Computed values

Na3Pr2NdSe6 (C2/m, monoclinic) by r²SCAN+rVV10 => heat of formation -1.95 eV per atom
Zr5AuZn4 (P4/mmm, tetragonal) by DFT-r2SCAN => heat of formation -0.35 eV per atom
Nb4C3S (P63/mmc) by DFT-r2SCAN => heat of formation -0.78 eV per atom
CoNi4Zn3 (P4/mmm, tetragonal) by DFT-r2SCAN => heat of formation -0.16 eV per atom
Rh14IrCu (Amm2, orthorhombic) by DFT-r2SCAN => heat of formation 0.04 eV per atom
ThV2O6 (C2/m, monoclinic) by r²SCAN+U => heat of formation -3.05 eV per atom
Li4FeRhO6 (C2, monoclinic) by r²SCAN+U => heat of formation -1.77 eV per atom
Cs2ReCl5F (I4mm, tetragonal) by r²SCAN+rVV10 => heat of formation -1.89 eV per atom